Computed values

crystal & space group & case & theory & remark & result \\
\hline
NbTaCN & P3m1 & superlattice with 3/3 periodicity & PET-MAD-S 1.6 (machine-learned potential) & - & cell volume per atom 11.2 A^3/atom \\
AlGaAsP & Pmm2 & 2 + 2 superlattice & DFT (r2SCAN) & doubtful & conduction-band effective mass 0.38 mₑ \\
WSSe & - & isolated sheet & DFT-PBE & doubtful & CBM depth below vacuum 3.12 eV \\
PtTe (platinum telluride) & - & isolated sheet, parallel bilayer, Te-on-Te stacking & WC & - & workfunction 4.63 eV \\